{"formula": "tetragonal MoP", "sg": "I41md, #109", "xc": "SOGGA11", "density of states within about 0.2 eV of the Fermi level [states/eV per atom]": 0.624, "mean Fermi velocity [10⁵ m/s]": 3.841}
{"formula": "cubic LaC2", "sg": "Fm-3m, #225", "xc": "HSE06 hybrid DFT", "density of states within about 0.2 eV of the Fermi level [states/eV per atom]": 0.715, "mean Fermi velocity [10⁵ m/s]": 6.371}
{"formula": "tetragonal ScIrPdB2", "sg": "I-4m2, #119", "case": "lattice parameters set to ScIrCoB2 values", "xc": "r²SCAN+SOC", "density of states within about 0.2 eV of the Fermi level [states/eV per atom]": 0.289}
{"formula": "monoclinic Sr2HfIrO6", "sg": "C2/m, #12", "xc": "r2SCAN meta-GGA", "density of states within about 0.2 eV of the Fermi level [states/eV per atom]": 0.349, "spin polarisation near the Fermi level [%]": -91.03, "shear modulus (Hill average) [GPa]": 51.87, "Young's modulus (Hill average) [GPa]": 142.2, "largest spin moment on one atom [μB]": 0.520, "Poisson's ratio (Hill average)": 0.371}
{"formula": "Hf2Al2C", "sg": "R-3m", "xc": "rMS-RPBEl", "density of states within about 0.2 eV of the Fermi level [states/eV per atom]": 0.497}
{"formula": "tetragonal La3PbN2", "sg": "I4/mmm, #139", "case": "lattice parameters set to La3SnN2 values", "xc": "revTPSS", "density of states within about 0.2 eV of the Fermi level [states/eV per atom]": 0.581}
{"formula": "MgRuAl", "sg": "Amm2", "xc": "r²SCAN+D3(BJ)-ATM", "density of states within about 0.2 eV of the Fermi level [states/eV per atom]": 0.344}
{"formula": "tetragonal W2Ta3Ni", "sg": "P4/mmm, #123", "case": "+6.75% shear deformation between [001] and [100]", "xc": "DFT (PBEsol)", "density of states within about 0.2 eV of the Fermi level [states/eV per atom]": 0.933, "energy relative to the unstrained cell [meV/atom]": 17.93, "shear stress [GPa]": 5.426}
{"formula": "orthorhombic ordered Sc3Te0.5Se0.5", "sg": "Amm2, #38", "xc": "DFT (PBEsol)", "density of states within about 0.2 eV of the Fermi level [states/eV per atom]": 1.131}
{"formula": "tetragonal NbSiSe", "sg": "P4/nmm, #129", "xc": "LDA (VWN)", "density of states within about 0.2 eV of the Fermi level [states/eV per atom]": 0.447}
{"formula": "MoAgCl6", "sg": "R-3", "case": "+2% uniaxial strain along [1-100], other dimensions held", "xc": "r2SCAN meta-GGA", "density of states within about 0.2 eV of the Fermi level [states/eV per atom]": 0.453, "spin polarisation near the Fermi level [%]": 100, "largest spin moment on one atom [μB]": 0.862, "energy relative to the unstrained cell [meV/atom]": 0.414, "uniaxial stress, positive in tension [GPa]": 0.478}
{"formula": "tetragonal Ti4MoAl3", "sg": "P4/mmm, #123", "xc": "r2SCAN meta-GGA", "density of states within about 0.2 eV of the Fermi level [states/eV per atom]": 0.672}
{"formula": "hexagonal ordered Hf0.5Zr0.5", "sg": "P-6m2, #187", "case": "+3% biaxial strain parallel to (0001), zero out-of-plane strain", "xc": "DFT (PBEsol)", "density of states within about 0.2 eV of the Fermi level [states/eV per atom]": 0.967, "mean Fermi velocity [10⁵ m/s]": 3.074, "energy relative to the unstrained cell [meV/atom]": 27.51, "mean in-plane stress, positive in tension [GPa]": 6.387}
{"formula": "monoclinic Pd5Ag", "sg": "C2/m, #12", "case": "biaxially strained by -1% in the (001) plane", "xc": "r²SCAN-L", "density of states within about 0.2 eV of the Fermi level [states/eV per atom]": 1.653}
{"formula": "beta-PdCu", "xc": "GW (G₀W₀@PBEsol)", "density of states within about 0.2 eV of the Fermi level [states/eV per atom]": 1.120, "mean Fermi velocity [10⁵ m/s]": 2.765}
{"formula": "TaAg8", "sg": "I4/mmm", "xc": "DFT (PBEsol)", "density of states within about 0.2 eV of the Fermi level [states/eV per atom]": 0.396}
{"formula": "tetragonal WAl8", "sg": "I4/mmm, #139", "xc": "DFT-LDA", "density of states within about 0.2 eV of the Fermi level [states/eV per atom]": 0.492}
{"formula": "rhombohedral Sr2PtLi", "sg": "R3m, #160", "xc": "r²SCAN+SOC", "density of states within about 0.2 eV of the Fermi level [states/eV per atom]": 0.649}
{"formula": "Cs2CuNiCl6", "sg": "P-3m1", "case": "on the lattice of Rb2CuNiCl6", "xc": "r2SCAN meta-GGA", "density of states within about 0.2 eV of the Fermi level [states/eV per atom]": 0.490, "largest spin moment on one atom [μB]": 1.574}
{"formula": "rhombohedral Zr2Ta3Cr", "sg": "R-3m, #166", "case": "+2.4% strain along the [1-100] axis, no transverse cell relaxation", "xc": "WC", "density of states within about 0.2 eV of the Fermi level [states/eV per atom]": 1.541}
{"formula": "monoclinic Ti2Ta2Nb2C3", "sg": "C2/m, #12", "case": "biaxially strained by +1.5% in the (001) plane", "xc": "LDA+SOC", "density of states within about 0.2 eV of the Fermi level [states/eV per atom]": 0.673}
{"formula": "trigonal VTaSiC3", "sg": "P3m1, #156", "case": "-0.5% [1-100] uniaxial strain", "xc": "HSE06 hybrid DFT", "density of states within about 0.2 eV of the Fermi level [states/eV per atom]": 0.318}
{"formula": "monoclinic Hf2PtSi2", "sg": "C2/m, #12", "case": "lattice parameters set to Hf2NiSi2 values", "xc": "HSE06 hybrid DFT", "density of states within about 0.2 eV of the Fermi level [states/eV per atom]": 0.343}
{"formula": "tetragonal Ni3Pt4Cu", "sg": "P4/mmm, #123", "case": "pressure: 10 GPa", "xc": "DFT-LDA", "density of states within about 0.2 eV of the Fermi level [states/eV per atom]": 1.552, "spin polarisation near the Fermi level [%]": -19.11, "largest spin moment on one atom [μB]": 0.466}